Computed values

| formula | case | method | remark | ⁹¹Zr dipolar hyperfine term T (A∥ = a_iso + 2T) [MHz] |
|---|---|---|---|---|
| m-ZrO2 | hafnium-for-zirconium substitution complexed with a native oxygen interstitial, charge +1, spin 1/2, about C1 symmetry, nucleus: Zr with 8 O at 2.07 to 2.58 Å, 2.58 Å from the atom with the most spin | DD-PBE0 on HSE06 geometries | this charge is never the stable one; the isotropic part lacks core polarization | 0.09 |